Computed values

bare amorphous InGaZnO4, In atom (bonded to 3 N, and to 2 O of the surface) of intact adsorbed In(NMe2)3, coverage 0.86 per nm²
functional: PBEsol ΔSCF on r2SCAN+rVV10 geometries
remark: its lab check passed, but had no case like this; one small patch, and a learned potential made the glass; its calibration, in a metal, may not carry over
In 3d5/2 BE (vs. E_vac of the adsorbate-free surface, one-point calibration to experiment): 450.50 eV

α-quartz SiO2(0001) with 9.7 geminal silanols per nm², after replacing 6.3 OH per nm² by F, removal of one surface atom as SiF4(g), 1.44 nm² cell
functional: r2SCAN+rVV10
remark: not checked against measurements; an upper bound
ΔE_removal at the most favorable site found, with any ligands drawn from the surface: 3.37 eV

nitrogen substituting for oxygen in amorphous indium gallium oxide with In:Ga = 1:2, O site originally coordinated by three Ga atoms at 1.88, 1.91 and 1.95 Å
functional: HISS
remark: a learned potential made the glass; not checked against measurements, and a related check on crystals missed; one site in one model
reaction energy ΔE for V_O (charge 0) + ½N2 → filled site (charge -1) with EF at the conduction band minimum (negative if favourable): -1.70 eV
reaction energy ΔE for V_O (charge +2) + ½N2 → filled site (charge -1) with EF at the conduction band minimum (negative if favourable): -2.36 eV

amorphous In-Ga-Zn oxide (In:Ga:Zn = 1:2:1), Ga atom (neighbours O at 1.83, 1.85, 1.87 and 1.87 Å; nearest metal Zn at 2.87 Å; 2.39 Å from the defect) at interstitial H (charge +1; as a hydroxyl; nearest metals Ga at 2.4 Å, Zn at 2.7 Å, In at 2.7 Å, Ga at 2.8 Å and In at 3.0 Å)
functional: HSE06 on r2SCAN geometries
remark: such values missed their lab check; a learned potential made the glass
C_Q(⁷¹Ga): 23.3 MHz
quadrupolar asymmetry: 0.69